{"compound": "reaction MoH2Cp2* → MoHCp2* + H* on Mo(110) precovered with 11.4 H per nm²", "system": "simulation cell of 1.75 nm² in the surface plane", "method": "rev-vdW-DF2", "magnitude of the TS imaginary frequency with the slab atoms held fixed [cm-1]": 344, "total net Bader charge of the adsorbed species in the TS geometry [e]": -1.21}
{"compound": "4H-SiC", "system": "magnesium atom occupying a silicon lattice site neighboring a boron atom occupying a silicon lattice site, 4H polytype, q = -1, S = 1, Si(k)–Si(k) sites, near-C1 symmetry", "method": "HSE06", "remark": "the ground state is unsure", "total spin population on the B atoms [electrons]": 0.00, "total spin population on the C atoms [electrons]": 1.82, "total spin population on the Mg atoms [electrons]": 0.11, "total spin population on the Si atoms [electrons]": 0.07}
{"compound": "monoclinic ZrO2", "space_group": "P21/c", "system": "N on O's site next to Ta on Zr's site, charge +1, spin 1/2, on the O site with 3 Zr at a mean 2.09 Å, about C1 symmetry, nucleus: Zr with 6 O at 2.06 to 2.25 Å and 1 N at 2.18 Å, 2.18 Å from the atom with the most spin", "method": "r2SCAN on HSE06 geometries", "remark": "this charge is never the stable one", "∫(ρ↑ − ρ↓) dV over the atom's Voronoi cell [electrons]": -0.001}
{"compound": "an adlayer of CH3CH(CH2)CH3 on Al/Cu-terminated θ-CuAl2(101)", "system": "1.41 nm² cell", "method": "rev-vdW-DF2", "remark": "not checked against measurements", "adlayer formation energy per adsorbate at 0.7/nm², with gaseous CH4 and H2 as reference states [eV]": 2.02, "adlayer formation energy per adsorbate at 1.4/nm², with gaseous CH4 and H2 as reference states [eV]": 2.01, "adlayer formation energy per adsorbate at 2.1/nm², with gaseous CH4 and H2 as reference states [eV]": 1.99, "adlayer formation energy per adsorbate at 2.8/nm², with gaseous CH4 and H2 as reference states [eV]": 1.98, "adlayer formation energy per adsorbate at 3.6/nm², with gaseous CH4 and H2 as reference states [eV]": 1.98, "adlayer formation energy per adsorbate at 4.3/nm², with gaseous CH4 and H2 as reference states [eV]": 1.99}
{"compound": "SiH3N(CH3)2 + SiHCl → CH3N(CH3)SiH2SiH2Cl (insertion, gas phase)", "method": "ωB97M-V//ωB97X-D3(BJ)", "ΔH_r(T = 298 K) [kJ mol⁻¹]": -174.0, "reaction Gibbs free energy (T = 100 °C, p = 1 bar) [kJ mol⁻¹]": -112.3, "reaction Gibbs free energy (T = 200 °C, p = 1 bar) [kJ mol⁻¹]": -94.9, "reaction Gibbs free energy (T = 300 °C, p = 1 bar) [kJ mol⁻¹]": -77.6, "reaction Gibbs free energy (T = 400 °C, p = 1 bar) [kJ mol⁻¹]": -60.3}
{"compound": "wurtzite AlN", "space_group": "#186", "system": "potassium atom occupying an aluminum lattice site, spin magnetic moments of 0 and 1 μB in charge states 0 and -1, respectively", "method": "DD-r2SCAN", "remark": "the spin is unsure; may be a broken-symmetry spin state; such values missed their lab check", "vertical photoluminescence energy for electron capture at charge 0 [eV]": 3.50, "vertical excitation energy from the defect level to the CBM, initial charge state -1 [eV]": 5.33, "E_em for hole capture at q = -1 (vertical, if radiative) [eV]": 1.32, "vertical photoionization energy for hole emission from charge state 0 [eV]": 3.15}
{"compound": "AuAl2", "space_group": "Fm-3m", "method": "PBEsol + non-self-consistent spin-orbit coupling on rescaled r2SCAN geometries", "remark": "not checked against measurements", "bulk Sharvin conductance per unit area in the [110] direction at 300 K [×10¹⁵ S/m²]": 0.666}
{"compound": "Al", "space_group": "#225", "system": "randomly distributed substitutional As on Al sites, concentration of 12.0 per 100 host sites", "method": "PBEsol", "shortest As–As distance [Å]": 3.04, "closest As···Al contact [Å]": 2.57, "shortest Al–Al distance [Å]": 2.72}
{"compound": "Au", "space_group": "#225", "system": "fluorine diffusing interstitially, at the highest-energy saddle point for 3D diffusion, F coordinated by 7 Au", "method": "r2SCAN", "remark": "rough, from a coarse k-mesh", "V_rel [Å^3]": 18.1}
{"compound": "Rh(MeCp)(chd) adsorbed on Rh(111) precovered with 7.6 CO per nm²", "system": "1.57 nm² cell, chd: 1,3-cyclohexadiene", "method": "rev-vdW-DF2", "net charge of the adsorbed species by Bader analysis [e]": 0.63, "work function change upon adsorption, ΔΦ [eV]": -1.85, "largest harmonic frequency of the adsorbed species [cm-1]": 3118}
{"compound": "shorted FeCAP made of (001)-oriented Pca21 Hf0.5Zr0.5O2 and W(110) electrodes", "system": "thickness 8 cation planes, ordered alloy, bcc W electrodes strained onto the film, abrupt single-domain, P with respect to cubic fluorite, polarized bottom→top, an extra O atom sitting between cation planes 7 and 8 counted from the bottom, one per 79 Å², no net cell charge, planes counted from the interface the polarization points away from", "method": "r2SCAN+rVV10", "remark": "not checked against measurements", "Bader charge averaged over the cations in cation plane 7 [e]": 2.66, "Bader charge averaged over the cations in cation plane 8 [e]": 2.37}
{"compound": "hydroxyl-covered monoclinic HfO2(-111) with OH densities of 2.3 nm⁻² (terminal) and 2.3 nm⁻² (bridging)", "system": "Cl atom (in Cl3HMoO; bonded to Mo, and to Hf of the surface; one of 2 alike) of the adsorbed product of the step O-MoCl4* + H2O → O-MoCl3(OH)* + HCl (earlier: MoCl5 binds at O-H and loses Cl as HCl), adsorbed at a surface density of 0.76 × 10¹⁴ per cm²", "method": "PBEsol ΔSCF on r2SCAN+rVV10 geometries", "remark": "not checked against measurements; the product may have lower forms", "Cl 2p3/2 binding energy shift relative to Cl bonded to H in gas-phase HCl [eV]": -3.35}
{"compound": "Al(CH3CH(CH2)CH3)F2 adsorbed on Al-terminated NiAl(100)", "method": "optB88-vdW//rev-vdW-DF2", "remark": "the same calculation in rev-vdW-DF2 missed its lab check on binding energies", "harmonic-oscillator adsorption free energy at 10 Pa, 200 °C [eV]": -1.36, "harmonic-oscillator adsorption free energy at 10 Pa, 300 °C [eV]": -1.07, "harmonic-oscillator adsorption free energy at 10 Pa, 400 °C [eV]": -0.79}
{"compound": "a-InGaO (In:Ga = 2:1)", "system": "O atom (bonded to 1 In and 2 Ga; 3.13 Å from the defect) at an O vacancy holding one H (charge +1; as H on metal; the missing O was bonded to 2 In and 1 Ga; nearest metals Ga at 1.9 Å, In at 2.1 Å, In at 2.4 Å, Ga at 3.0 Å and In at 3.1 Å)", "method": "HSE06 on r2SCAN geometries", "remark": "such values missed their lab check; a learned potential made the glass", "electric quadrupole coupling constant C_Q of the O-17 nucleus [MHz]": 5.62}
{"compound": "gas-phase protolysis RuCp2 + HBr → RuCpBr + CpH", "method": "ωB97M-V//ωB97X-D3(BJ)", "Eckart tunnelling factor κ at 100 °C for the highest TS": 1, "Eckart tunnelling factor κ at 200 °C for the highest TS": 1, "Eckart tunnelling factor κ at 300 °C for the highest TS": 1, "Eckart tunnelling factor κ at 400 °C for the highest TS": 1}
{"compound": "β-Si3N4 (0001) facet functionalized with NH2 at 6.0/nm² and NH at 6.0/nm²", "system": "C atom (in a molecule with no bond to the surface; bonded to 3 H and N; one of 8 alike) of intact adsorbed Ti(NMe2)4, adsorbed at a surface density of 0.67 × 10¹⁴ per cm²", "method": "HSE06 ΔSCF on r2SCAN+rVV10 geometries", "remark": "not checked against measurements", "carbon 1s core-level binding-energy shift relative to C bonded to 3 H and N in gaseous Ti[N(CH3)2]4, mean of 8 atoms of this kind [eV]": -0.91}